clean MgO(100) surface, C atom (bonded to 2 H, O and C; one of 4 alike) of intact adsorbed Si(OEt)4, coverage 0.71 per nm²
functional: r2SCAN ΔSCF on r2SCAN+rVV10 geometries
remark: not checked against measurements
C 1s core-electron binding-energy shift referenced to the C with 2 H, O and C neighbours in gas-phase tetraethoxysilane: -1.02 eV
initial-state part of the C 1s shift (relative to C bonded to 2 H, O and C in gaseous Si(OEt)4): -0.03 eV
final-state (screening) part of the C 1s shift (relative to C bonded to 2 H, O and C in gaseous Si(OEt)4): -0.99 eV

tetragonal rutile tin dioxide, Sb-Al pair (SbSn–AlSn), charge +1, spin 1/2, about C1 symmetry, nucleus: Sb with 6 O at 1.99 to 2.02 Å, part of the defect, 4.14 Å from the atom with the most spin
functional: HSE06
electric quadrupole coupling eQV_zz/h of the antimony-121 nucleus: -63.6 MHz
η: 0.78
N↑ − N↓ in the atom's Voronoi cell: 0.000 electrons

monoclinic hafnium oxide (P21/c, no. 14), Ag interstitial defect (Ag_i), charge +2, spin 1/2, about Ci symmetry, nucleus: O with 3 Hf at 2.02 to 2.13 Å, 4.68 Å from the atom with the most spin, mean of 2 alike
functional: r2SCAN on HSE06 geometries
¹⁷O quadrupolar coupling constant C_Q: -0.65 MHz
N↑ − N↓ in the atom's Voronoi cell: 0.008 electrons

amorphous indium gallium zinc oxide with an atomic ratio of In:Ga:Zn = 1:3:2, hydroxyl's O at interstitial H (charge +1)
functional: r2SCAN
remark: such values missed their lab check; a learned potential made the glass; some sites include a lasting rearrangement of the glass
mean absolute nuclear quadrupole coupling constant C_Q of oxygen-17 across the 3 sites bonded to 1 gallium and 2 zinc neighbours: 4.15 MHz
mean absolute nuclear quadrupole coupling constant C_Q of oxygen-17 across the 6 sites bonded to 1 indium and 1 gallium neighbours: 6.31 MHz
mean absolute value of C_Q(O-17) over the 4 sites bonded to 1 In, 1 Ga plus 1 Zn: 5.80 MHz
mean absolute nuclear quadrupole coupling constant C_Q of oxygen-17 across the 3 sites bonded to 1 indium and 1 zinc neighbours: 5.84 MHz
mean absolute nuclear quadrupole coupling constant C_Q of oxygen-17 across the 5 sites bonded to 1 indium and 2 zinc neighbours: 5.22 MHz

encounter complex in the gas-phase protolytic reaction of BBr3 with HN(CH3)2 yielding BBr2N(CH3)2 and HBr, singlet
functional: r2SCAN-D4//ωB97X-D3(BJ)
remark: not checked against measurements
enthalpy minus the summed enthalpies of the isolated reactants, all at 298 K: -135.4 kJ mol⁻¹

gas-phase protolysis Cu(dmap)2 + HN(CH3)2 → Cu(N(CH3)2)(dmap) + Hdmap, Hdmap: 1-dimethylamino-2-propanol, dmap: 1-dimethylamino-2-propoxide
functional: transition-state theory with Eckart tunneling on r2SCAN-D4//ωB97X-D3(BJ)
remark: the same calculation in ωB97M-V missed its lab check on rates
log10(k_∞/cm³ molecule⁻¹ s⁻¹) at 100 °C: -20.7
log10(k_∞/cm³ molecule⁻¹ s⁻¹) at 200 °C: -19.5
log10(k_∞/cm³ molecule⁻¹ s⁻¹) at 300 °C: -18.8
log10(k_∞/cm³ molecule⁻¹ s⁻¹) at 400 °C: -18.2

hydroxylated anatase TiO2(001), with 4.7 terminal OH per nm², Ti atom (in C12H30N3Ti; bonded to 3 N, and to O of the surface) of the adsorbed product of the step O-H* + Ti(NEt2)4 → O-Ti(NEt2)3* + HNEt2, coverage 0.78 per nm²
functional: HSE06 ΔSCF on r2SCAN+rVV10 geometries
remark: its lab check passed, but had no case like this; the real surface's full reconstruction is left out; the product may have lower forms; less sure for a transition metal in a compound
titanium 2p3/2 core-electron binding energy shift (ΔCEBE) from the same level in the substrate: -3.09 eV

indium phosphide, vacancy-Si pair (VP–SiIn), charge +1, spin 1/2, about Cs symmetry, nucleus: P with 1 Si at 2.28 Å and 3 In at 2.61 to 2.62 Å, 2.28 Å from the atom with the most spin, mean of 3 alike
functional: DD-PBE0 on HSE06 geometries
remark: the isotropic part lacks core polarization
³¹P Fermi contact hyperfine constant: 65.7 MHz
dipolar ³¹P hyperfine coupling T (A∥ = A_iso + 2T): 18.2 MHz

zinc oxide, Te on the O site (TeO), net spin 1 μB at charge +1 and 0 μB at charge 0
functional: HSE06 + one-dimensional multiphonon theory
remark: other routes probably dominate; such values missed their lab check badly, and real capture can be far faster
direct multiphonon-emission cross section for conduction-band electron capture at room temperature, q = +1: 6.7e-21 cm²
direct multiphonon-emission cross section for conduction-band electron capture at 150 K, q = +1: 1.2e-21 cm²
direct multiphonon-emission cross section for conduction-band electron capture at 450 K, q = +1: 3.3e-20 cm²
direct multiphonon electron capture coefficient at room temperature for the defect in charge state +1: 1.6e-13 cm³/s
apparent activation energy for thermally activated electron capture, from σ_n(T) near 300 K, capture at charge +1: 0.09 eV

alpha-quartz silica (P3221, no. 154), Na-N pair (Na_i–N_O), charge -1, spin 1/2, about C1 symmetry, nucleus: Na with 3 O at 2.25 to 2.27 Å and 1 N at 2.28 Å, part of the defect, 2.8 Å from the atom with the most spin
functional: DD-PBE0 on HSE06 geometries
remark: this charge is never the stable one
²³Na quadrupolar coupling constant C_Q: -4.68 MHz
N↑ − N↓ in the atom's Voronoi cell: 0.128 electrons

AlIr (Pm-3m, no. 221), randomly placed interstitial N atoms, 2.8 per 100 lattice sites, begun on the site that a DFT search chose
functional: PBEsol
remark: the interstitials may not be on their most stable site; many interstitials left their starting site
per-interstitial energy change for a start instead from the site picked by a machine-learned interatomic potential: 0.03 eV

ruthenium aluminide (Pm-3m, no. 221), Os on the Al site (OsAl)
functional: RPBE on r2SCAN geometries
remark: not checked against measurements
Os impurity formation energy, referenced to bulk Os and bulk Al: 2.02 eV

amorphous GaZnO_x (Ga/Zn = 5/1), O atom (neighbours Ga at 1.81 Å (which has 4 O), Ga at 1.93 Å (5 O), Zn at 1.97 Å (4 O); 2.85 Å from the defect) at an O vacancy (charge +2; the missing O was bonded to 2 Ga and 1 Zn; nearest metals Ga at 1.6 Å, Ga at 2.4 Å, Zn at 2.8 Å, Ga at 3.4 Å and Ga at 3.6 Å), 1 eV broadening, energy scale calibrated to ZnO's measured peak
functional: r2SCAN with a full core hole
remark: such values missed their lab check; a learned potential made the glass
O K-edge XANES onset energy at σ = 0.25 Mb: 532.56 eV
centroid energy of the O K-edge absorption spectrum between 528 and 548 eV: 538.44 eV
location of the 1st of 3 maxima in the O K-edge absorption cross-section: 534.6 eV
O K-edge absorption peak energy (2nd of 3 peaks): 539.6 eV
E_peak (O K-edge absorption, peak 3 of 3): 541.3 eV

gaseous Al(C5Me5)Me, name: methyl(pentamethylcyclopentadienyl)aluminium
functional: G0W0@ωB97X-D3(BJ)//ωB97X-D3(BJ)
remark: not checked against measurements
binding energy of the occupied level numbered 13 from the HOMO, degenerate sets counted once: 14.0 eV
binding energy of the occupied level numbered 14 from the HOMO, degenerate sets counted once: 14.7 eV
binding energy of the occupied level numbered 15 from the HOMO, degenerate sets counted once: 14.7 eV
binding energy of the occupied level numbered 16 from the HOMO, degenerate sets counted once: 15.4 eV
binding energy of the occupied level numbered 17 from the HOMO, degenerate sets counted once: 15.5 eV
binding energy of the occupied level numbered 18 from the HOMO, degenerate sets counted once: 17.0 eV

aluminum nitride, H-Ca pair (H_i–Ca_Al), charge -1, spin 1/2, about Cs symmetry, nucleus: Al with 4 N at 1.85 to 1.94 Å and 1 H at 2.00 Å, 2.0 Å from the atom with the most spin, mean of 2 alike
functional: DD-PBE0 on HSE06 geometries
remark: this charge is never the stable one; the isotropic part lacks core polarization
²⁷Al isotropic hyperfine coupling constant: -9.54 MHz
²⁷Al anisotropic hyperfine constant b (A∥ = a + 2b): 0.96 MHz

fluorinated α-Al2O3(0001), with 15.3 F per nm², ligand transfer F* + BI3 → I* + BFI2, which hands I to a top Al atom (originally bonded to 3 O and 3 F), 1.37 nm² cell
functional: transition-state theory on r2SCAN+rVV10
remark: this method missed its lab check on barriers; a surface atom is also pulled from its site
lg(r/s⁻¹) per free surface site at 150 °C, starting from the gas at a pressure of 1 Torr: -30.0
lg(r/s⁻¹) per free surface site at 250 °C, starting from the gas at a pressure of 1 Torr: -24.1
lg(r/s⁻¹) per free surface site at 350 °C, starting from the gas at a pressure of 1 Torr: -20.0
log10 of the first-order rate constant in s⁻¹ for reaction of the adsorbed reactant at 150 °C: -21.7
log10 of the first-order rate constant in s⁻¹ for reaction of the adsorbed reactant at 250 °C: -15.1
log10 of the first-order rate constant in s⁻¹ for reaction of the adsorbed reactant at 350 °C: -10.6

non-crystalline HfO2 on top of a single MoS2 monolayer, S atom (bonded to 3 Mo at 2.39 to 2.40 Å; 2.9 Å from the defect's centre; 1.5 Å into the monolayer MoS2 from the interface) at an O vacancy (charge +2; 1.1 Å into the amorphous HfO2 from the interface) in a stack
functional: HSE06 on HSE06+D3(BJ) geometries
remark: one small model of the interface; the defect has rebonded away from its first site
ground-state intrinsic atomic orbital (IAO) charge on the sulfur atom: -0.20 e

the aqueous cleavage of the Ge-O bond of Ge(OH)3-OGe(OH)3 (a cluster model of GeO2) by acid hydrolysis with H3O⁺, 2 further explicit waters, etchant at 1 mol/L, associative path
functional: PBE0-D3(BJ)/SMD//B3LYP-D4
remark: this method missed its lab check; the change with temperature is unreliable; probably too high, as the hydronium must stay beside the bond
lg(k/s⁻¹) per bond from Eyring theory at 80 °C and c(etchant) = 1 mol/L: 4.7
lg(k/s⁻¹) per bond from Eyring theory at 160 °C and c(etchant) = 1 mol/L: 4.5

SiO2 on Si0.5Ge0.5(001) strained to Si, Si dangling bond (backed by two Si and one Ge, a model of the Pb1 centre) near the interface, 1.0 Å into the Si0.5Ge0.5 from interface 1, total charge 0, reaction: Si• + H2O → Si-OH + H
functional: r2SCAN + harmonic transition-state theory
remark: one path at one site in one model; the released atom ends up bonded, not free; an end point may not be fully relaxed; only H's modes are counted; no tunnelling; not checked against measurements
forward H/D kinetic isotope effect at 125 °C: 7.4
forward H/D kinetic isotope effect at 400 °C: 3.2

bare (010) β-Ga2O3, C atom (bonded to H, N and C; one of 2 alike) of intact adsorbed pyridine, coverage 0.73 per nm²
functional: r2SCAN ΔSCF on r2SCAN+rVV10 geometries
remark: its lab check passed, but had no case like this; the surface is metastable, as it has a lower form
C 1s binding energy (referenced to the vacuum level of the adsorbate-free surface, calibrated to one measured line): 292.15 eV

amorphous indium gallium zinc oxide with an atomic ratio of In:Ga:Zn = 5:1:6, O atom (bonded to 3 In and 1 Zn; 2.90 Å from the defect) at an O vacancy holding one H (charge -1; as H on metal; the missing O was bonded to 3 In and 1 Ga; nearest metals In at 2.2 Å, In at 2.6 Å, Ga at 2.7 Å, In at 2.8 Å and In at 3.3 Å)
functional: HSE06 on r2SCAN geometries
remark: such values missed their lab check; a learned potential made the glass; it may ionize in a larger cell; metals trap two of the electrons, and in HSE06 such forms are almost never as stable as charge +1
C_Q(¹⁷O): -3.07 MHz

the reaction Ir(acac)(CO)2* → Ir(acac)(CO)* + CO* on Ir(211) precovered with 4.4 Al per nm², 1.82 nm² cell, acac: acetylacetonate
functional: harmonic transition-state theory on r2SCAN+rVV10//rev-vdW-DF2
remark: the same calculation in rev-vdW-DF2 missed its lab check on clean surfaces' barriers; only an estimate, as no saddle converged; may be too fast, as any rise to the separated fragments isn't counted
log10 of the reactive sticking coefficient at 300 °C: 0.0

V_Al near the Al2O3/Al0.25Ga0.75N(0001) interface, 0.8 Å into the Al0.25Ga0.75N from interface 1, the Ga face, (0001), of Al0.25Ga0.75N against Al2O3, at a site bonded to 3 N + 1 O
functional: HISS
remark: one site in one model; shallow levels aren't counted; the defect moves or rebonds away from this site; includes a wider rearrangement of the stack
thermodynamically stable charge state for E_F at the Al0.25Ga0.75N valence band maximum: 4 e
charge state with the lowest formation energy for E_F at the CBM of Al0.25Ga0.75N: -3 e

ditungsten carbide (P-31m, no. 162), vacancy-mediated Ca diffusion, on W's site, paired with a vacancy of W, rich limits set by the pure elements or spontaneous vacancies, ignoring other compounds
functional: RPBE on r2SCAN geometries
remark: the same calculation in r2SCAN missed its lab check; diffusion in real samples may be far faster
activation energy for diffusion including vacancy formation in the tungsten-rich limit: 4.28 eV
activation energy for diffusion including vacancy formation in the carbon-rich limit: 4.23 eV